Computed values

| crystal | space group | method | spectral width of the hyperbolic regime [eV] | mean imaginary dielectric constant ε₂ due to interband transitions at wavelengths of 800 to 2500 nm |
|---|---|---|---|---|
| Mg2PdPt5 | Pbam, #55 | DFT-r2SCAN | 0.00 | 37 |
| PtCu5Al6 | Immm, #71 | DFT-r2SCAN | 0.00 | 46 |
| La2PdIn2 | C2/m, #12 | DFT-r2SCAN | 0.00 | 32 |
| Sc3Rh | Pnma | DFT-r2SCAN | 0.00 | 32 |